First-principles data

Compound, Space group, Case, Theory, Result, measured
hexagonal Mg3 Sr4, P6/mmm, "neutral Vac_{Sr} (8-fold site), 42-atom supercell", r²SCAN, mean outward shift of the defect site's first shell of neighbours -0.054 Å; largest shift of a host atom 0.662 Å, -
Cs2SnF6, P-3m1, -, TPSS, volume 21.0 Å³ per atom, -
tetragonal Al1 Ga1 Se4 Te1, I-4, -, PBEsol, hole mass (harmonic mean over directions) 0.874 m_e; shear modulus (Hill average) 21.68 GPa; Young's modulus (Hill average) 49.81 GPa; highest zone-centre vibration of the computed cell 371.4 cm⁻¹; energy of mixing from Al2TeSe4 and Ga2TeSe4 in the I4/m structure 1.313 meV/atom; Poisson's ratio (Hill average) 0.149, -
tetragonal Ag2 Cu4 Ni1 Zn1, P4/mmm, -, PBEsol+DMFT, largest lasting moment of a d shell in the paramagnet 0.199 μB; largest instantaneous moment of a d shell 0.975 μB; mass enhancement of the quasiparticles 1.425, -
cubic Ir1 Ni1 Sc1 Y1, F-43m, "(110) face, thickness t = 4.6 Å", PBEsol, density of states within about 0.2 eV of the Fermi level 0.712 states/eV per atom, -
cubic zinc telluride, -, -, HSE06, theoretical widest gap near the Fermi level 2.160 eV; theoretical gap between filled and empty levels 2.160 eV, "band gap 2.28 eV (cubic, 300 K, direct)"
tetragonal Mn4 Nb1 P2, P4₂/mnm, "(100) face, thickness t = 6.7 Å", r²SCAN, net magnetic moment 2.08 μB per atom, -
Fe2 Rh1 Ti1, -, "slab model of the (110) surface, about 8 Å thick, with osmium in place of the outermost iron", PBEsol+SOC, "density of states within about 0.2 eV of the Fermi level 0.975 states/eV per atom; largest spin moment on one atom 2.629 μB; largest orbital moment on one atom, in size 0.077 μB", -
In2GaAl3Sb6, Pm, "As substituting for Sb (site 4 of 6), 1 in 24", r²SCAN+rVV10, substitution energy -0.43 eV, -
tetragonal zinc phosphide, -, "Ga_{Zn} (site 2 of 3), 1-in-24 replacement", r²SCAN, lattice constant a 8.061 Å; lattice constant c 11.29 Å; mean distance from the doped site to its 4 nearest neighbours 2.429 Å; change in volume per atom 0.335 %, -
AuCu I, -, "Ag_{Au}, 1-in-16 replacement", LDA, density of states within about 0.4 eV of the Fermi level 0.279 states/eV per atom, -
monoclinic gallium(III) selenide, -, "Ti_{Ga} (site 2 of 2), 1-in-12 replacement", LDA, theoretical widest gap near the Fermi level 0.890 eV; theoretical gap between filled and empty levels 0.000 eV, "undoped Ga2Se3 (β, Cc): band gap 2.04 eV (77 K, indirect, electroabsorption)"